DFT results

Formula  Symmetry  Case  Theory  Remark  Largest local spin magnetic moment μ_spin [Bohr magnetons]
monoclinic VSn₂S₂Se₄  C2/m  atomically thin sheet, 2 layers  MS2  doubtful: the cells may differ in a second way, such as a distortion that only some of them made, so their differences needn't come from the stated change  1.168